Simulation summary

lead gallium oxide (PbGa₂O₄) [Ama2]
functional: SevenNet-l3i5 (machine-learned potential)
ΔH_f: -1.7 eV atom⁻¹

ordered Sn₀.₂₅Ge₀.₇₅C, sheet
functional: SCAN
remark: doubtful: it includes the strain energy of another functional's geometry
ΔH_f: 1.1 eV atom⁻¹